Simulation summary

When SrScS2 (Imma) (P-1 order) is calculated with r²SCAN, the crystallographic density Dx is 3.691 g/cc, the avg. NN distance rNN is 2.737 Å, the lattice parameter along the a axis is 7.888 Å, the b lattice parameter is 11.23 Å and the c-axis length is 7.993 Å.
We ran r²SCAN on In5AuSb6 (C222) and found that its crystallographic density Dx is 6.080 g/cc, its avg. NN distance rNN is 2.771 Å, its lattice parameter along the a axis is 6.441 Å, its b lattice parameter is 19.66 Å, its c-axis length is 6.476 Å and its mean distance d_avg of the 4 nearest atoms from the Au site is 2.680 Å.
When Ti2Ni5 (R-3m) is calculated with r²SCAN, the crystallographic density Dx is 7.573 g/cc, the avg. NN distance rNN is 2.500 Å, the lattice parameter along the a axis is 2.593 Å, the c-axis length is 43.95 Å and the mean distance d_avg of the 12 nearest atoms from the Ni site is 2.543 Å.
We ran r²SCAN on VNb2TiN4 (P3m1) and found that its crystallographic density Dx is 7.042 g/cc, its avg. NN distance rNN is 2.149 Å, its lattice parameter along the a axis is 2.891 Å, its c-axis length is 11.10 Å and its average distance from the Nb site to its first coordination shell is 2.228 Å.